DFT results

r²SCAN+D3(BJ)-ATM+SOC run on beta-InSe (space group P63/mmc), sheet, 1 layer finished: energy of cleavage = 0.21 J/m2
PBE+D3(BJ) run on VMn3O8 (space group R-3m, no. 166), 2D form, layer count 2 finished: energy of cleavage = 0.29 J/m2
PBE+D3(BJ) run on beta-MoTe2, 2D form, layer count 2 finished: energy of cleavage = 0.62 J/m2
PBE+D3(BJ) run on PtS2 (space group P-3m1), sheet, 5 layers finished: energy of cleavage = 0.62 J/m2